Ge (P63/mmc) (hexagonal-diamond structure, in tension along [10-10], other stresses relaxed) was studied in r2SCAN meta-GGA, where its d_min(Ge–Ge) at peak stress (neighbor pairs of the unstrained lattice) equals 2.49 Å and its length of the longest original Ge–Ge bond at the stress maximum equals 2.83 Å.